CH$_3$CH$_2$I* → CH$_2$CH$_2$I* + H* on Ru(0001) already carrying 9.8 × 10¹⁴ O adatoms/cm², periodic surface cell of 1.02 square nanometres; r²SCAN+rVV10//rev-vdW-DF2 (remark: not checked against measurements); reaction energy E$_{rxn}$, non-interacting separate adsorbates: 0.62 eV
SiH$_4$* → SiH$_3$* + H* on Mo(321) already carrying 7.2 × 10¹⁴ Cl adatoms/cm², periodic surface cell of 1.11 square nanometres; rev-vdW-DF2 (remark: not checked against measurements; an adsorbed state may be short-lived; it may split as it lands); reaction energy E$_{rxn}$, non-interacting separate adsorbates: -1.51 eV